First-principles data

InPtZnZr (space group F-43m) | DFT-r2SCAN | mean Bader basin volume (Zr) 14.1 Å³ | mean Bader basin volume (Pt) 24.0 Å³ | mean Bader basin volume (Zn) 15.8 Å³ | mean Bader basin volume (In) 17.7 Å³
SnZn12 (space group I4/mmm) | DFT-r2SCAN | mean Bader basin volume (Zn) 14.9 Å³ | mean Bader basin volume (Sn) 23.9 Å³
F5Mn6O7 (space group C2) | r2SCAN+U | mean Bader basin volume (Mn) 7.8 Å³ | mean Bader basin volume (O) 12.4 Å³ | mean Bader basin volume (F) 11.9 Å³
La2RhGa (space group P21/m) | DFT-r2SCAN | mean Bader basin volume (La) 25.2 Å³ | mean Bader basin volume (Rh) 27.3 Å³ | mean Bader basin volume (Ga) 27.2 Å³